Task: estimate the r2SCAN+rVV10 result for Ba3Sn4Bi (space group Cmcm).
Answer: magnetic moment per atom 0.00 Bohr magnetons per atom

Task: estimate the r²SCAN result for MoPd12 (space group Im-3).
Answer: mean atomic volume 15.5 Å³/atom

Q: What does HSE give for Bi2TiO5 (space group Cmc2_1)?
A: The magnetic moment per atom is 0.00 Bohr magnetons per atom.

Q: What does r²SCAN give for the neutral V_O defect in perovskite barium metastannate?
A: The total magnetic moment difference (cell with one vacancy minus perfect cell) is 0.00 μB.

Q: What does r2SCAN+U give for MgIn11W12O48 (space group Amm2)?
A: The bulk modulus B_0 is 207 GPa.

Task: estimate the r²SCAN result for Fe3Rh (space group P6_3/mmc).
Answer: E_f 0.01 eV per atom

Task: estimate the r2SCAN+rVV10 result for the neutral V_In defect in In3AsSe6 (space group P-1).
Answer: total magnetic moment difference (cell with one vacancy minus perfect cell) 0.00 μB

Q: What does DD-r2SCANH with spin-orbit coupling give for RbCuPdSe5 (space group P2_1/m)?
A: The difference between the lowest direct and fundamental band gaps (E_dir − E_g) in DD-r2SCANH is 0.05 eV.

Task: estimate the r²SCAN result for B1 zinc monoselenide.
Answer: ρ 6.38 g/cm³, energy above the convex hull of competing phases 319 meV/atom, cohesive energy 2.53 eV per atom and DOS at E_F 0.23 per eV per atom
When ZnSe (F-43m) is measured, the cohesive energy is 2.58 eV per atom (bulk 3D crystal). When ZnSe (zincblende, F-43m) is measured, the density is 5.27 g/cm³.

Task: estimate the r²SCAN result for Y3Ge7 (space group Cmmm).
Answer: mean atomic volume 20.7 Å³/atom

Q: What does r2SCAN+U give for Sc7V9O24 (space group P1)?
A: The surface oxygen vacancy formation energy is 4.79 eV.

Task: estimate the r²SCAN result for the (211) face of Nb (columbium) (space group Im-3m).
Answer: surface energy per unit area 2.53 J/m^2
When Nb (Im-3m) is measured, the mean surface energy is 2.1 J/m² (high temperature, printed temperature unit doubtful).

Q: What does r²SCAN give for the (101) face of Fe11Ru5 (space group P4/mmm)?
A: The surface energy per unit area is 2.57 J/m^2.

Task: estimate the r²SCAN result for perovskite LiEuH3.
Answer: calculated VBM–CBM gap 0.00 eV

Task: estimate the r²SCAN result for Ca2Ga2O2Se3 (space group P-3m1).
Answer: E_f -1.88 eV per atom

Q: What does HSE06+D3 give for Tl2MoOF5 (space group I4mm) (remark: the magnetic order is undecided)?
A: The maximum local magnetic moment is 0.43 μB, the magnetisation μ_0M is 0.06 T and the energy gain of the FM state over the most stable alternative spin configuration is 0.0 meV per magnetic atom.

Q: What does r²SCAN give for the (10-10) face of BaPd2Au3 (space group P6/mmm)?
A: The surface energy per unit area is 1.08 J/m^2.

Task: estimate the r²SCAN result for Cu2InBSe4 (space group I-4).
Answer: minimum anti-site pair energy 0.68 eV

Task: estimate the r2SCAN+rVV10 result for BaSbO2Cl (space group Cmcm).
Answer: energy separation to the next conduction band at the CBM 1.19 eV, minimum VB1–VB2 splitting over states near the VBM 1.16 eV, smallest principal effective mass of holes 1.83 m_0, maximum eigenvalue of the hole effective-mass tensor 19.44 m_0, splitting between the spin-up and spin-down valence band maxima 0.00 eV and VB1–VB2 splitting at the VBM 1.23 eV

Task: estimate the r²SCAN result for Zr5TaSi4 (space group P4/mbm).
Answer: bulk modulus B_0 150 GPa

Q: What does r2SCAN+rVV10 give for B1 thallium monochloride?
A: The ρ is 6.17 g/cm³, the energy above the convex hull of competing phases is 37 meV/atom and the cohesive energy is 2.99 eV per atom.
Experiment gives TlCl (Fm-3m) a density of 6.37 g/cm³ (NaCl structure). Experiment gives TlCl (Pm-3m) a cohesive energy of 121.7 kcal/mol.

Task: estimate the the study of adsorption in the RPA (on RPBE's orbitals and r2SCAN+rVV10's structures) result for the (0001) face of KTlCO3 (space group P-3m1) (sites: 1).
Answer: adsorption energy of H2O in the random phase approximation -0.38 eV

Task: estimate the r²SCAN result for the (001) surface of LiLa(CN2)2 (space group P21/m).
Answer: VBM depth below vacuum 6.38 eV

Q: What does r2SCAN+rVV10 give for AuSO4 (gold(II) sulfate) (space group Pbca)?
A: The E_f is -0.94 eV per atom.